First-principles data

Cu2ZnGeS2Te2 (space group Fmm2, No. 42), bismuth incorporated on the germanium sublattice, 1 in 4 / r2SCAN+D3(BJ) / substitution energy E_sub 0.50 eV
Sr5Bi3O (space group Fmmm, No. 69), tin incorporated on the bismuth sublattice (9-fold site), 1 in 12 / GGA-PBEsol / substitution energy E_sub 0.41 eV
ScFeGa3 (space group Pm-3m), Zn substituting for Ga (10-fold site), 1 in 18 / SevenNet-l3i5 (machine-learned potential) / substitution energy E_sub 0.16 eV
CdHg4Zn3Te8 (space group Cm, No. 8), gallium incorporated on the mercury sublattice (site 1 of 4), 1 in 12 / r2SCAN+rVV10 (remark: doubtful: it includes the strain energy of another functional's geometry) / substitution energy E_sub 0.16 eV
Sc3Zn9Al2 (space group C2/m, No. 12), zirconium incorporated on the scandium sublattice (12-fold site), 1 in 6 / HSE06 hybrid DFT / substitution energy E_sub 0.33 eV
AlB2-type magnesium diboride, tantalum incorporated on the magnesium sublattice, 1 in 18 / vdW-DF3-opt1 (remark: doubtful: it includes the strain energy of another functional's geometry) / substitution energy E_sub -1.74 eV
La2RhSi3 (space group P6/mmm), Ge substituting for Si, 1 in 12 / HSE06 hybrid DFT / substitution energy E_sub 0.06 eV
MgCd4Hg3S8 (space group P3m1), Sb substituting for Hg (site 3 of 3), 1 in 9 / optB86b-vdW (remark: doubtful: it includes the strain energy of another functional's geometry) / substitution energy E_sub 1.09 eV
Cr4GeC2P (space group P-6m2, No. 187), sulfur incorporated on the phosphorus sublattice, 1 in 4 / GGA-PBEsol (remark: doubtful) / substitution energy E_sub 0.25 eV
In2Ga5As2Sb5 (space group Imm2, No. 44), selenium incorporated on the arsenic sublattice, 1 in 4 / r2SCAN+D3(BJ) (remark: doubtful: it includes the strain energy of another functional's geometry) / substitution energy E_sub 0.12 eV
La2Pd4GeAs3 (space group C222, No. 21), silicon incorporated on the arsenic sublattice (5-fold site), 1 in 9 / GGA-PBEsol / substitution energy E_sub -0.02 eV
Al5Sb3Te3 (space group Pm), Br substituting for Te (2-fold site), 1 in 9 / vdW-DF2 (remark: doubtful: it includes the strain energy of another functional's geometry) / substitution energy E_sub -0.36 eV
Zr3AlC2 MAX phase, bismuth incorporated on the zirconium sublattice (6-fold site), 1 in 18 / r2SCAN+SOC / substitution energy E_sub 7.90 eV
Pt4Pd3Al (space group C2/m, No. 12), zinc incorporated on the aluminum sublattice, 1 in 4 / MS0 (remark: doubtful: it includes the strain energy of another functional's geometry) / substitution energy E_sub 1.77 eV
Pb2AlTaO6 (space group R-3, No. 148), silicon incorporated on the aluminum sublattice, 1 in 4 / HSE06 hybrid DFT (remark: doubtful: it includes the strain energy of another functional's geometry) / substitution energy E_sub 3.64 eV
Nb2C (space group P-3m1), Mg substituting for Nb, 1 in 18 / GGA-PBEsol / substitution energy E_sub 1.90 eV
Y2Sc3In3N8 (space group C2/m, No. 12), phosphorus incorporated on the nitrogen sublattice (site 3 of 5), 1 in 16 / r2SCAN+D3(BJ) / substitution energy E_sub 2.69 eV
Fe2Pd5 (space group P-1), Al substituting for Fe, 1 in 8 / HSE06 hybrid DFT (remark: doubtful: the cells may be in different spin or electronic states, so their differences needn't come from the stated change) / substitution energy E_sub -1.76 eV
Bi2Sn3As6 (space group Cm, No. 8), vanadium incorporated on the tin sublattice (site 3 of 3), 1 in 9 / HSE06 hybrid DFT (remark: doubtful: it includes the strain energy of another functional's geometry) / substitution energy E_sub -0.41 eV
scheelite-type barium tungstate (space group I41/a, No. 88), silver incorporated on the tungsten sublattice, 1 in 4 / DFT-LDA (remark: doubtful: it includes the strain energy of another functional's geometry) / substitution energy E_sub 14.23 eV
Zr2Fe2In (space group P4/mbm, No. 127), tantalum incorporated on the zirconium sublattice, 1 in 12 / PET-OMat-S (machine-learned potential) / substitution energy E_sub 0.70 eV
Ta2Co (space group I4/mcm, No. 140), tungsten incorporated on the tantalum sublattice, 1 in 16 / PET-OMAD-S (machine-learned potential) / substitution energy E_sub 0.37 eV
delafossite ScCuO2 (space group R-3m, No. 166), boron incorporated on the copper sublattice, 1 in 13 / HSE06 hybrid DFT (remark: doubtful: it includes the strain energy of another functional's geometry) / substitution energy E_sub 3.95 eV
beta-molybdenum digermanide, tantalum incorporated on the molybdenum sublattice, 1 in 9 / r2SCAN+rVV10 / substitution energy E_sub 0.00 eV